ZrIrNiSn in R3m, rhombohedral was studied in vdW-DF-cx, where its electronic density of states near the Fermi level (within about 0.2 eV) equals 0.772 states/eV per atom and its ⟨vF⟩ equals 3.023 10⁵ m/s. CaTi2O4 in Cmcm, orthorhombic was studied in PBEsol+DMFT, where its largest persistent d-electron local moment in the paramagnet equals 0.224 μ_B, its largest instantaneous d-shell magnetic moment equals 1.335 μ_B and its quasiparticle mass enhancement factor m*/mb equals 1.436. ε-NbN in P63/mmc was studied in DFT (PBEsol), where its electronic density of states near the Fermi level (within about 0.2 eV) equals 0.627 states/eV per atom. WMnFeGa in P-43m was studied in TPSS (remark: doubtful: it includes the strain energy of another functional's geometry), where its formation energy from the elements equals -0.1 eV per atom. Within DFT (PBEsol), VZn5Ag2 in I4/mmm, tetragonal (on the lattice of VAu5Ag2) is found to have a computed band gap of 0.0 eV. Rb2MnCl4 in I4/mmm, tetragonal was studied in DFT (PBEsol) (remark: doubtful), where its computed band gap equals 0.8 eV. Within GAM, VSiP in P4/nmm, tetragonal is found to have a C33 of 514.5 GPa, a C44 of 101.2 GPa, a Hill-averaged Poisson ratio of 0.205, a longitudinal acoustic velocity (polycrystalline average) of 8.787 km s⁻¹, a shear sound speed (polycrystalline) of 5.349 km s⁻¹ and a θD from elastic constants of 770.9 K. Within DFT (PBEsol), Zr2InN in R3m, rhombohedral is found to have an average volume per atom of 17 Å³ per atom. GeSi5 in P-3m1, trigonal was studied in DFT (r2SCAN), where its wavenumber of the lowest-lying optical phonon at the Brillouin zone centre (negative if imaginary) equals 62.61 cm-1. Within DFT (r2SCAN), MnGeS4 in C2/m, monoclinic is found to have a net spin moment of 0.5 μ_B/atom. Within SCAN+rVV10, Sc4Ir3RhPt4Zn4 in P-43m, cubic is found to have a formation energy from the elements of -0.9 eV per atom. Within PET-MAD-S 1.6 (machine-learned potential), Nb5Pt3 in P-4m2 is found to have a B0 of 179 GPa. A 2D sheet of Nb2S2SeTe was studied in hybrid DFT (HSE06) (remark: doubtful), where its work function equals 5.9 eV. Within optB88-vdW, MnFePd2Ni4 in P4/mmm (remark: doubtful: it includes the strain energy of another functional's geometry) is found to have a formation energy from the elements of -0.1 eV per atom. Within SevenNet-0 (machine-learned potential), MgSc2SiN4 in I-42m, tetragonal is found to have an average volume per atom of 13 Å³ per atom. TaAg2Cu in P4/mmm was studied in DFT-LDA, where its electronic density of states near the Fermi level (within about 0.2 eV) equals 0.552 states/eV per atom and its ⟨vF⟩ equals 5.336 10⁵ m/s. β-Cr2N in P-31m (-2.4% uniaxial strain along [0001]) was studied in PBEsol+DMFT, where its largest persistent d-electron local moment in the paramagnet equals 0.483 μ_B, its largest instantaneous d-shell magnetic moment equals 2.066 μ_B and its quasiparticle mass enhancement factor m*/mb equals 1.554. Within DD-PBE0, CaGeSeO6 in P312 is found to have a computed lowest direct bandgap of 6.012 eV. CuAlSnSe4 in Imma, orthorhombic was studied in DFT (PBEsol), where its average volume per atom equals 22 Å³ per atom. Ca2BiI in R-3m was studied in DFT (PBEsol) (remark: without LO-TO splitting), where its highest-frequency Γ mode without LO–TO splitting equals 196 cm-1. Within DFT (PBEsol), ErAl2 in Fd-3m, cubic is found to have an average volume per atom of 20 Å³ per atom. MgPd5Al4 in P4/mmm, tetragonal (-2% biaxial strain in the (100) plane) was studied in SCAN, where its electronic density of states near the Fermi level (within about 0.2 eV) equals 0.329 states/eV per atom. Within DFT-LDA, Ag4Cu5Al3 in P3m1, trigonal is found to have an electronic density of states near the Fermi level (within about 0.4 eV) of 0.264 states/eV per atom. Within hybrid DFT (HSE06), In2AgAu3Sn3 in P3m1, trigonal (+4.5% shear strain between [11-20] and [0001]) is found to have a strain energy per atom of 2.286 meV atom⁻¹ and a shear stress component of 0.797 GPa.